Computed values

Bi₂GaIn [No. 43] | DFT-PBEsol | DOS within ~0.4 eV of EF: 0.121 states/eV per atom
Cu₁₂Al₃Ti [No. 42] | DFT (r2SCAN) | DOS within ~0.4 eV of EF: 0.294 states/eV per atom
manganese dihydride [No. 139], at 10 GPa | PBEsol+SOC (remark: not the ground state) | DOS within ~0.4 eV of EF: 0.830 states/eV per atom | highest spin moment of any atom: 0.003 μ_B
Rh₂MnZr [No. 123] | DFT (LDA) | DOS within ~0.4 eV of EF: 0.560 states/eV per atom | highest spin moment of any atom: 3.543 μ_B
Ir₂P₅O₁₂ [No. 12] | DFT (r2SCAN) (remark: doubtful: the average over energy may be far from the value at the Fermi level itself, and can even change the other way) | DOS within ~0.4 eV of EF: 0.121 states/eV per atom
Fe₂Y₄Cd₃ [No. 10], without spin polarization | DFT-PBEsol | DOS within ~0.4 eV of EF: 1.005 states/eV per atom
Sn₃CuAg₈ [No. 156], at 2 GPa | DFT (LDA) (remark: doubtful) | DOS within ~0.4 eV of EF: 0.351 states/eV per atom
orthorhombic Al₆Mn | r²SCAN+rVV10 | DOS within ~0.4 eV of EF: 0.311 states/eV per atom